First-principles data

Formula, Symmetry, Case, Functional, Remark, "E_rel (reference: P3m1 ordering, 40% unlike pairs) [meV atom⁻¹]"
ordered CdS0.25Se0.5Te0.25, P3m1, P3m1 order with 20% unlike pairs, Stillinger-Weber (force field), -, 0.235
ordered In0.25Ga0.25Al0.5P, P3m1, P3m1 order with 20% unlike pairs, PBE, doubtful: it includes the strain energy of another functional's geometry, 1.829
ordered In0.5Ga0.25Al0.25N, P3m1, P3m1 order with 20% unlike pairs, GFN1-xTB (tight binding), -, 2.183
ordered CdS0.5Se0.25Te0.25, P3m1, P3m1 order with 20% unlike pairs, PBEsol, -, -1.722